Simulation summary

Task: estimate the r2SCAN's bands fitted to HSE06's (with spin-orbit coupling) result for ordered BeSn0.5Ge0.5Sb2 (#82).
Answer: band gap of the bands used, in HSE06 with spin-orbit coupling 0.37 eV

Q: What does r2SCAN meta-GGA give for Zn4SeS3 (Pmn21)?
A: The static dielectric constant is 8.7.

Q: What does r2SCAN meta-GGA give for Zr6ON (#163)?
A: The shear modulus is 79 GPa and the Young's modulus is 200 GPa.

Task: estimate the r2SCAN meta-GGA result for Bi3(TeO6)(BO3) (#173).
Answer: shear modulus 37 GPa and Young's modulus 95 GPa